First-principles data

Au3ScLa2Ge4 (No. 115); r²SCAN; wavelength (dip in reflectance): 670 nm; reflectance (dip in reflectance): 49 %
Ga3ZnPt4Ba2 (No. 115); r²SCAN; wavelength (dip in reflectance): 410 nm; reflectance (dip in reflectance): 39 %
Al4Ga2PtY (No. 123); r²SCAN; wavelength (dip in reflectance): 410 nm; reflectance (dip in reflectance): 50 %
Co2AsTe2 (No. 194); r2SCAN+rVV10; wavelength (dip in reflectance): 520 nm; reflectance (dip in reflectance): 43 %
Rh2HfCa (No. 123); r²SCAN; wavelength (dip in reflectance): 420 nm; reflectance (dip in reflectance): 32 %
AlRuMnV (No. 216); r²SCAN; wavelength (dip in reflectance): 480 nm; reflectance (dip in reflectance): 49 %
WTaTi3 (No. 12); r²SCAN; wavelength (dip in reflectance): 440 nm; reflectance (dip in reflectance): 47 %
Zr3Pd2In (P4/mmm); r²SCAN; wavelength (dip in reflectance): 440 nm; reflectance (dip in reflectance): 37 %
Ga2Mo3NbC2 (No. 156); r²SCAN; wavelength (dip in reflectance): 540 nm; reflectance (dip in reflectance): 44 %
InSc4C2Sb (No. 187); r²SCAN; wavelength (dip in reflectance): 410 nm; reflectance (dip in reflectance): 35 %
AlRhCa2 (No. 160); r2SCAN+rVV10; wavelength (dip in reflectance): 570 nm; reflectance (dip in reflectance): 50 %
Li2BaCd2Ge2 (R-3m); r²SCAN; wavelength (dip in reflectance): 510 nm; reflectance (dip in reflectance): 39 %
AgPdTi (No. 129); r²SCAN; wavelength (dip in reflectance): 400 nm; reflectance (dip in reflectance): 38 %
CaMgZnIn (F-43m); r²SCAN; wavelength (dip in reflectance): 430 nm; reflectance (dip in reflectance): 50 %
NbCu2 (P6/mmm); r²SCAN; wavelength (dip in reflectance): 400 nm; reflectance (dip in reflectance): 51 %
Li2PaCoH8 (P2/m); r²SCAN; wavelength (dip in reflectance): 620 nm; reflectance (dip in reflectance): 11 %
AlGa2V (No. 119); r²SCAN; wavelength (dip in reflectance): 400 nm; reflectance (dip in reflectance): 48 %
RhLa2N3 (No. 71); r²SCAN; wavelength (dip in reflectance): 640 nm; reflectance (dip in reflectance): 30 %
IrMgSb (No. 216); r²SCAN; wavelength (dip in reflectance): 610 nm; reflectance (dip in reflectance): 44 %
Al3In2PdY3 (No. 189); r²SCAN; wavelength (dip in reflectance): 420 nm; reflectance (dip in reflectance): 47 %
Zr4InC2Bi (No. 187); r²SCAN; wavelength (dip in reflectance): 440 nm; reflectance (dip in reflectance): 40 %
Ga3PtRh2Sc3 (No. 189); r²SCAN; wavelength (dip in reflectance): 640 nm; reflectance (dip in reflectance): 44 %
Ga5LaCa4 (No. 123); r²SCAN; wavelength (dip in reflectance): 440 nm; reflectance (dip in reflectance): 55 %
ScCrZn4 (F-43m); r²SCAN; wavelength (dip in reflectance): 480 nm; reflectance (dip in reflectance): 44 %